Simulation summary

| formula | space group | case | theory | remark | result |
|---|---|---|---|---|---|
| InY2 | P63/mmc | (10-10)-oriented surface, 18.5 Å film | DFT-PBEsol | - | electronic density of states near the Fermi level (within about 0.2 eV) 1.131 states/eV per atom |
| B20 RhGe | P213 | neutral Ge-on-Rh antisite, 32-atom cell | TPSS | - | electronic density of states near the Fermi level (within about 0.4 eV) 0.382 states/eV per atom |
| GeBiTe2 | P2/m | (110)-oriented surface, 9.2 Å film | DFT-PBE | doubtful: it includes the strain energy of another functional's geometry | surface energy 0.14 J m-2 |
| Ni9Fe2Mn | P-3m1 | (0001)-oriented surface, 6.1 Å film | DFT-PBEsol | - | nearest-neighbor distance averaged over all atoms 2.448 Å; z_max − z_min of the slab's atomic positions 3.987 Å; smallest interatomic separation 2.448 Å |
| Mg2CaSb2 | P-3m1 | (0001)-oriented surface, 15.2 Å film | HSE06@PBE | - | E_vac − E_CBM 2.37 eV |
| PdSeS | P21/c | - | DFT-PBEsol | - | V/N 19.6 Å³/atom |
| Cu2Sb-type Fe2As | - | (100)-oriented surface, 5.5 Å film | DFT (LDA) | doubtful: it includes the strain energy of another functional's geometry | surface energy 2.12 J m-2 |
| Mo2WNbS8 | Pmm2 | neutral missing S atom (v_S) (site 1 of 4), 24-atom cell, from the pure elements | PBE+D3(BJ) | - | formation energy 3.47 eV |